Simulation summary

r2SCAN predicts that Hf_Si in 4H-carborundum (4H polytype, quasi-cubic (k) Si site, neutral) has a Hf off-site displacement Δr of 0.06 angstrom.